[DFT (PBEsol)] Rh (space group Fm-3m), step running along the [1-10] direction on the (110) facet, unreconstructed monolayer-high step modeled by a (7 7 -1) vicinal slab with 13.2 Å terraces, site-averaged over Rh having 11 neighbors within a radius of 3.20 Å: outward displacement from the bulk site (normal to the vicinal surface) = 0.03 Å, mean change in its bond lengths from the bulk = -0.5 %, centre of its occupied d states (relative to the Fermi level) = -3.00 eV
[DFT (PBEsol)] W (space group Im-3m), kink in the [1-11]-oriented step on the (110) surface, vicinal model: unreconstructed (13 11 -4), interkink distance = 9.1 Å, terrace width = 9.3 Å, W site average for coordination 10 within 3.28 Å: outward displacement from the bulk site (normal to the vicinal surface) = -0.09 Å, mean change in its bond lengths from the bulk = -1.5 %, centre of its occupied d states (relative to the Fermi level) = -2.48 eV
[DFT (PBEsol)] Ir (space group Fm-3m), kink in the close-packed type-B ledge, whose riser is a triangular microfacet, on the (111) surface, vicinal model: unreconstructed (17 19 9), interkink distance = 12.2 Å, terrace width = 7.8 Å, Ir site average for coordination 9 within 3.25 Å: outward displacement from the bulk site (normal to the vicinal surface) = -0.06 Å, mean change in its bond lengths from the bulk = -1.2 %, centre of its occupied d states (relative to the Fermi level) = -3.27 eV
[r2SCAN meta-GGA] TaLiO3(10-11) slab (space group R3c), LiNbO3-type, slab thickness 16.9 Å, relaxation in 1×1 periodicity, corrugated cleavage interlocking by 0.60 Å, O outermost on each face, O lying 1.38 Å under the outermost atom of one face (remark: may depend on the slab's thickness; the slab may have begun to change phase, so it may depend on the thickness): outward displacement from the bulk site = -0.06 Å, lateral displacement from the bulk site = 0.05 Å, Bader charge = -1.31 e, shortest O-Li distance = 1.8 Å
[r2SCAN meta-GGA] SrO(111) slab (space group Fm-3m), relaxed 1×1 slab with Sr and O terminations, thickness 17.9 Å, interlayer spacing at the cut 1.49 Å, Sr-terminated side, O at a depth of 1.42 Å from the outermost atom (remark: may depend on the slab's thickness): outward displacement from the bulk site = 0.12 Å, lateral displacement from the bulk site = 0.00 Å, Bader charge = -1.55 e, shortest O-Sr distance = 2.542 Å, atomic magnetic moment = 0.02 μB
[r2SCAN meta-GGA] PbTe(111) slab (space group Fm-3m), topmost Te atom on the Te-terminated side of a relaxed 18.9 Å thick (1×1) slab, other side Pb-terminated, cleaved between planes 1.89 Å apart (remark: may depend on the slab's thickness): outward displacement from the bulk site = 0.25 Å, lateral displacement from the bulk site = 0.00 Å, Bader charge = -0.48 e, shortest Te-Pb distance = 3.06 Å
[DFT (PBEsol)] TiN (space group Fm-3m), [11-2]-oriented open step on the titanium-terminated (111) face, unreconstructed monolayer-height step, vicinal (375), L = 7.4 Å, edge termination ranked second in PBEsol energy at midway μ, lowest-coordinated atom 2-fold Ti, no excess or deficit of atoms, the Ti atom having 4 neighbours inside 2.53 Å: outward displacement from the bulk site (normal to the vicinal surface) = -0.12 Å, mean change in its bond lengths from the bulk = -2.5 %, centre of its occupied d states (relative to the Fermi level) = -2.90 eV
[r2SCAN meta-GGA] SiO2 (space group P41212), (001) surface, α-cristobalite structure, 20.7 Å slab, relaxed in the 1×1 cell, cut between atomic planes 0.79 Å apart, with O outermost on both sides, for the Si atom 0.69 Å below the outermost atom (remark: may depend on the slab's thickness; the slab may have begun to change phase, so it may depend on the thickness): outward displacement from the bulk site = -0.35 Å, lateral displacement from the bulk site = 0.74 Å, Bader charge = 3.08 e, shortest Si-O distance = 1.511 Å
[DFT (PBEsol)] Pt (space group Fm-3m), step running along the [010] direction on the (100) facet, stepped (701) face without reconstruction, monolayer steps, 13.7 Å terrace width, 9-coordinate Pt atom counting bonds up to 3.32 Å: outward displacement from the bulk site (normal to the vicinal surface) = 0.15 Å, mean change in its bond lengths from the bulk = 0.1 %, centre of its occupied d states (relative to the Fermi level) = -2.67 eV
[r2SCAN meta-GGA] Al3Ni2(11-20) slab (space group P-3m1), D5₁₃, 16.0 Å slab relaxed in a 1×1 surface cell, cut between planes 2.00 Å apart, Ni and Al outermost on both faces, Al atom 2.05 Å below the top atom: outward displacement from the bulk site = -0.01 Å, lateral displacement from the bulk site = 0.00 Å, Bader charge = 1.86 e, shortest Al-Ni distance = 2.357 Å
[r2SCAN meta-GGA] ScN(110) slab (space group Fm-3m), 15.9 Å slab model cleaved across an interlayer gap of 1.59 Å, relaxed with (1×1) periodicity, each face ending in Sc and N, Sc atom 0.01 Å deeper than the atom nearest the vacuum: outward displacement from the bulk site = -0.11 Å, lateral displacement from the bulk site = 0.00 Å, Bader charge = 1.79 e, shortest Sc-N distance = 2.1 Å
[r2SCAN meta-GGA] TiB2(11-20) slab (space group P6/mmm), boron atom 1.50 Å under the outermost atom of a relaxed 16.6 Å AlB2-type slab, 1×1 surface unit cell, cut between layers 1.51 Å apart, titanium and boron exposed on each face: outward displacement from the bulk site = 0.03 Å, lateral displacement from the bulk site = 0.01 Å, Bader charge = -0.75 e, shortest B-B distance = 1.719 Å